DFT results

InSc<sub>2</sub>YN<sub>4</sub> [Pmmm], +1.5% equibiaxial strain in (010) by PET-OMat-S (machine-learned potential) -> strain energy E<sub>s</sub> 5.841 meV/atom, average in-plane stress (σ<sub>xx</sub> + σ<sub>yy</sub>)/2 (tensile > 0) 4.702 GPa
HfTa2WO10 [P4mm], +3.6% shear strain between [110] and [001] by r2SCAN -> strain energy E<sub>s</sub> 1.092 meV/atom, shear stress component 0.774 GPa